Compound  Space group  System  Theory  Remark  Result
Sc4In2AlN7  Imm2  neutral N vacancy (site 2 of 7), 28-atom cell  r2SCAN  doubtful: the moment doesn't fit the electron count, so bands are partly filled on this k-mesh  total magnetic moment per cell 0.651 Bohr magnetons; maximum local spin moment 0.081 Bohr magnetons
Rb₂FeSe₂O₆  R-3m  neutral point defect V(Se), supercell of 44 atoms  MS0  -  total magnetic moment per cell 14 Bohr magnetons; maximum local spin moment 4.132 Bohr magnetons
USn₃  P4/mmm  neutral point defect V(U), supercell of 32 atoms  r2SCAN  doubtful  total magnetic moment per cell 2.427 Bohr magnetons
Rb2Na2ThO4  C2/m  Pb substituting for Na, 1 in 6  r2SCAN  doubtful  total magnetic moment per cell 1 Bohr magnetons
melilite-type Ba₂FeGe₂O₇  -  point defect Ga(Ge), 1 in every 8 substituted  r2SCAN  -  total magnetic moment per cell 17 Bohr magnetons; maximum local spin moment 3.579 Bohr magnetons
Rb3KS2  P-4m2  Bi substituting for S, 1 in 8  r2SCAN+D4  -  total magnetic moment per cell 1 Bohr magnetons; maximum local spin moment 0.600 Bohr magnetons
Tl₅Te₂Br  I4/mcm  neutral point defect V(Br), supercell of 32 atoms  HSE06  doubtful  total magnetic moment per cell 0.000 Bohr magnetons; maximum local spin moment 0.000 Bohr magnetons
RbK₂SbBr₆  R3  neutral point defect V(Sb), supercell of 40 atoms  r2SCAN  -  total magnetic moment per cell 3 Bohr magnetons; maximum local spin moment 0.436 Bohr magnetons
Ni₃Ge  P6₃/mmc  neutral point defect Ni(Ge), supercell of 24 atoms  r2SCAN  doubtful  total magnetic moment per cell 3.139 Bohr magnetons
CuHgSeBr  Pmma  point defect Sb(Hg) (site 2 of 2), 1 in every 8 substituted  r2SCAN+D3(BJ)  -  total magnetic moment per cell 0.925 Bohr magnetons; maximum local spin moment 0.178 Bohr magnetons
Ba₃CaGe₂O₈  P-3m1  point defect Cl(O) (2-fold site), 1 in every 16 substituted  PBEsol  -  total magnetic moment per cell 1 Bohr magnetons; maximum local spin moment 0.282 Bohr magnetons
Bi₄Sb₂SeTe₈  P3m1  neutral point defect V(Bi) (site 2 of 4), supercell of 45 atoms  r2SCAN+D3(BJ)  doubtful: the moment doesn't fit the electron count, so bands are partly filled on this k-mesh  total magnetic moment per cell 1.222 Bohr magnetons; maximum local spin moment 0.164 Bohr magnetons
BaPd₂S₄  P2₁/m  point defect Sb(S) (next to 1 S), 1 in every 16 substituted  vdW-DF2  -  total magnetic moment per cell 1 Bohr magnetons; maximum local spin moment 0.503 Bohr magnetons
Sr2BN2F  Pnma  Na substituting for Sr (9-fold site), 1 in 16  r2SCAN  doubtful: the moment doesn't fit the electron count, so bands are partly filled on this k-mesh  total magnetic moment per cell 0.667 Bohr magnetons; maximum local spin moment 0.078 Bohr magnetons
SrTiF₆  Fm-3m  point defect Bi(Ti), 1 in every 4 substituted  EV93  -  total magnetic moment per cell 1 Bohr magnetons; maximum local spin moment 0.267 Bohr magnetons
Sr₂CrNbO₆  C2/m  point defect F(O) (5-fold site), 1 in every 18 substituted  r2SCAN+rVV10  not the ground state  total magnetic moment per cell 8 Bohr magnetons; maximum local spin moment 2.400 Bohr magnetons
SrSiV₂O₈  P-3  neutral point defect Cuᵢ, supercell of 36 atoms  r2SCAN+D3(BJ)  -  total magnetic moment per cell 1 Bohr magnetons
MoO₃-II  -  point defect Ru(Mo), 1 in every 8 substituted  rVV10  -  total magnetic moment per cell 2 Bohr magnetons; maximum local spin moment 0.779 Bohr magnetons
tetragonal LiYF₄  -  point defect Hf(Y), 1 in every 4 substituted  AM05  -  total magnetic moment per cell 1 Bohr magnetons; maximum local spin moment 0.698 Bohr magnetons
Cd₂ZnSeTe₂  P3m1  point defect Sb(Te) (site 3 of 4), 1 in every 16 substituted  PBEsol  doubtful: the moment doesn't fit the electron count, so bands are partly filled on this k-mesh  total magnetic moment per cell 0.556 Bohr magnetons; maximum local spin moment 0.122 Bohr magnetons
CdZn₂S₃  Imm2  neutral point defect V(Zn), supercell of 30 atoms  vdW-DF-cx  doubtful: the moment doesn't fit the electron count, so bands are partly filled on this k-mesh  total magnetic moment per cell 1.023 Bohr magnetons; maximum local spin moment 0.224 Bohr magnetons
MgCd₅Te₆  P-4m2  neutral point defect V(Cd) (site 2 of 3), supercell of 24 atoms  r2SCAN+D3(BJ)  doubtful  total magnetic moment per cell 0.145 Bohr magnetons; maximum local spin moment 0.071 Bohr magnetons
Cs₄SSe  R-3m  point defect I(S), 1 in every 4 substituted  TASK  doubtful  total magnetic moment per cell 0.994 Bohr magnetons
Mg₂Cd₃S₅  R3m  neutral point defect V(Mg) (site 1 of 2), supercell of 30 atoms  r2SCAN+rVV10  -  total magnetic moment per cell 1.984 Bohr magnetons; maximum local spin moment 0.351 Bohr magnetons